{"formula": "tetragonal Mo4W2Ta", "sg": "No. 107", "case": "neutral tantalum-on-tungsten antisite defect (8-fold site), 35-atom cell", "xc": "BEEF-vdW", "DOS near EF (about ±0.4 eV) [states/eV per atom]": 0.474}
{"formula": "tetragonal In4Cu15", "sg": "No. 123", "case": "lead-for-indium substitution (site 1 of 2), 25% Pb", "xc": "HSE06", "DOS near EF (about ±0.4 eV) [states/eV per atom]": 0.254}
{"formula": "Zr8Al2C3N3", "sg": "P-3m1", "xc": "MVS", "DOS near EF (about ±0.4 eV) [states/eV per atom]": 0.260}
{"formula": "TiTa2", "sg": "I4/mmm", "case": "Sn substituting for Ta, 1 in 18", "xc": "r2SCAN+SOC", "DOS near EF (about ±0.4 eV) [states/eV per atom]": 1.363}
{"formula": "Hf6TiN7", "sg": "R-3", "case": "neutral N vacancy (next to 6 Hf), 28-atom cell", "xc": "r2SCAN+SOC", "DOS near EF (about ±0.4 eV) [states/eV per atom]": 0.343}
{"formula": "tetragonal V2ZnO4", "sg": "No. 141", "case": "bismuth-for-vanadium substitution, 1 in 8", "xc": "r2SCAN", "DOS near EF (about ±0.4 eV) [states/eV per atom]": 0.413, "spin polarisation in the vicinity of the Fermi level [%]": -5.98, "net magnetic moment of the simulation cell (spin only) [Bohr magnetons]": 1.566, "largest single-site spin moment (m_max) [Bohr magnetons]": 1.821}
{"formula": "trigonal NbAlCN", "sg": "No. 156", "xc": "HISS", "DOS near EF (about ±0.4 eV) [states/eV per atom]": 0.129}
{"formula": "Sc3Ni2Ga", "sg": "P4/mmm", "case": "Mn substituting for Ni, 1 in 8", "xc": "LDA", "DOS near EF (about ±0.4 eV) [states/eV per atom]": 0.728}
{"formula": "cubic SnNiRhHf", "sg": "No. 216", "case": "neutral hafnium-on-nickel antisite defect, 32-atom cell", "xc": "PBEsol", "DOS near EF (about ±0.4 eV) [states/eV per atom]": 0.672}
{"formula": "tau-MnAl", "sg": "P4/mmm", "case": "Ge substituting for Mn, 1 in 16", "xc": "PBEsol", "DOS near EF (about ±0.4 eV) [states/eV per atom]": 0.597, "spin polarisation in the vicinity of the Fermi level [%]": -35.22, "net magnetic moment of the simulation cell (spin only) [Bohr magnetons]": 33.34, "largest single-site spin moment (m_max) [Bohr magnetons]": 2.334}
{"formula": "orthorhombic Zn5Ir6Ge", "sg": "No. 65", "xc": "HSE06", "DOS near EF (about ±0.4 eV) [states/eV per atom]": 0.245}
{"formula": "tetragonal Au4Pt", "sg": "No. 87", "xc": "r2SCAN", "DOS near EF (about ±0.4 eV) [states/eV per atom]": 0.327}
{"formula": "tetragonal PtCo4Mn3", "sg": "No. 115", "xc": "r2SCAN", "remark": "doubtful", "DOS near EF (about ±0.4 eV) [states/eV per atom]": 0.559, "spin polarisation in the vicinity of the Fermi level [%]": -40.74, "largest single-site spin moment (m_max) [Bohr magnetons]": 3.946}
{"formula": "monoclinic Mo3WC2", "sg": "No. 3", "case": "neutral missing carbon atom (site 4 of 4), 24-atom cell", "xc": "LDA", "DOS near EF (about ±0.4 eV) [states/eV per atom]": 0.571}
{"formula": "orthorhombic CoTaSi", "sg": "No. 62", "case": "neutral cobalt-on-tantalum antisite defect, 24-atom cell", "xc": "TM", "DOS near EF (about ±0.4 eV) [states/eV per atom]": 0.560, "spin polarisation in the vicinity of the Fermi level [%]": 1.46, "net magnetic moment of the simulation cell (spin only) [Bohr magnetons]": 2.319, "largest single-site spin moment (m_max) [Bohr magnetons]": 1.362}
{"formula": "hexagonal Rh3BaGe2", "sg": "No. 191", "case": "arsenic-for-germanium substitution, 1 in 12", "xc": "r2SCAN+SOC", "DOS near EF (about ±0.4 eV) [states/eV per atom]": 0.332}
{"formula": "monoclinic InPdPt", "sg": "No. 12", "case": "neutral platinum-on-palladium antisite defect, 36-atom cell", "xc": "HSE06", "DOS near EF (about ±0.4 eV) [states/eV per atom]": 0.259}
{"formula": "rhombohedral VTiHf2N4", "sg": "No. 166", "xc": "HSE06", "DOS near EF (about ±0.4 eV) [states/eV per atom]": 0.361}
{"formula": "trigonal SnPdY", "sg": "No. 157", "case": "neutral missing tin atom, 27-atom cell", "xc": "r2SCAN+SOC", "DOS near EF (about ±0.4 eV) [states/eV per atom]": 0.459}
{"formula": "tetragonal Hf3Ge2", "sg": "No. 127", "case": "rhodium-for-germanium substitution, 1 in 12", "xc": "HSE06", "DOS near EF (about ±0.4 eV) [states/eV per atom]": 0.520}
{"formula": "hexagonal tricobalt nitride", "case": "fluorine-for-nitrogen substitution, 1 in 6", "xc": "MS1", "DOS near EF (about ±0.4 eV) [states/eV per atom]": 0.580, "spin polarisation in the vicinity of the Fermi level [%]": -23.84, "net magnetic moment of the simulation cell (spin only) [Bohr magnetons]": 22.76, "largest single-site spin moment (m_max) [Bohr magnetons]": 1.765}
{"formula": "Ca7Sn2GeN2", "sg": "Cmmm", "case": "neutral Ca vacancy (site 2 of 4), 24-atom cell", "xc": "r2SCAN+SOC", "DOS near EF (about ±0.4 eV) [states/eV per atom]": 0.329}
{"formula": "rhombohedral Ge6SiC", "sg": "No. 160", "xc": "PBEsol", "DOS near EF (about ±0.4 eV) [states/eV per atom]": 0.107}
{"formula": "NaCl-type yttrium monoselenide", "xc": "LDA", "DOS near EF (about ±0.4 eV) [states/eV per atom]": 0.463}